DFT results

With r²SCAN, we obtain for V(Ge)^× in α-quartz GeO2 (No. 152) (27 atoms/cell) a net spin moment of the cell of 4 μB and a largest spin moment on one atom of 0.869 μB. With HSE06+D3(BJ), we obtain for I substituting for Te (site 2 of 3) in Cd2Zn3Te5 (I-4m2) (20% I) (remark: doubtful) a net spin moment of the cell of 0.023 μB and a largest spin moment on one atom of 0.009 μB. Calculations on V(N)^× (next to 3 Si) in ordered Ge1.5Si1.5N4 (No. 146) (28 atoms/cell) with r²SCAN yield a net spin moment of the cell of 1 μB and a largest spin moment on one atom of 0.106 μB. Calculations on Si substituting for Tl in TlBS3 (P21/c) (25% Si) with GGA-PBEsol yield a net spin moment of the cell of 1.002 μB and a largest spin moment on one atom of 0.195 μB. Calculations on Ga(Pb) in alpha-PbO (No. 129) (substitution level 1/16) with r²SCAN yield a net spin moment of the cell of 1 μB and a largest spin moment on one atom of 0.245 μB. With HSE, we obtain for Cr(Pt) in PtSnSe4 (No. 164) (substitution level 1/4) a net spin moment of the cell of 2.663 μB and a largest spin moment on one atom of 3.078 μB. With GGA-PBEsol, we obtain for O(i)^× in α-WO3 (No. 129) (32 atoms/cell) a net spin moment of the cell of 2.01 μB. With PBE+D3, we obtain for In(Pb) in 4H-PbI2 (substitution level 1/8) (remark: doubtful: the moment doesn't fit the electron count, so bands are partly filled on this k-mesh) a net spin moment of the cell of 0.778 μB and a largest spin moment on one atom of 0.254 μB. With GGA-PBE, we obtain for V(W)^× (site 1 of 2) in W2LaNaO8 (No. 5) (24 atoms/cell) (remark: doubtful: it relaxed to a cell whose proportions differ from the given one's by over 8%) a net spin moment of the cell of 2 μB and a largest spin moment on one atom of 0.423 μB. With GGA-PBEsol, we obtain for Al(Si) (site 1 of 2) in ordered Sn0.25Si0.75O2 (No. 5) (substitution level 1/6) a net spin moment of the cell of 1.001 μB and a largest spin moment on one atom of 0.134 μB. With GGA-PBE, we obtain for V(In)^× in ordered Al0.5InGa0.5O3 (No. 187) (40 atoms/cell) a net spin moment of the cell of 3 μB and a largest spin moment on one atom of 0.324 μB. Calculations on As(S) in a sheet of GaSBr (x_As = 12.5%) with PBEsol+D3(BJ) (remark: doubtful) yield a net spin moment of the cell of 0.000 μB and a largest spin moment on one atom of 0.000 μB.